First-principles data

r2SCAN+SOC run on Ca5Sb3F (I4/mcm), holes (remark: The undoped crystal's own electrons and holes change the coefficient by 10 μV/K or more up to 10¹⁹ per cm³ at 900 K, and the second set's often at heavier doping and lower temperature too. Those values hang on the gap, and on giving electrons and holes the same relaxation time. r2SCAN usually makes a gap too narrow. HSE06 gives these bands a gap of 0.81 eV) finished: Seebeck coefficient at room temperature and a carrier concentration of 1e+18 cm⁻³ = 354 μV K⁻¹, Seebeck coefficient at room temperature and a carrier concentration of 1e+19 cm⁻³ = 171 μV K⁻¹, Seebeck coefficient at room temperature and a carrier concentration of 1e+20 cm⁻³ = 59 μV K⁻¹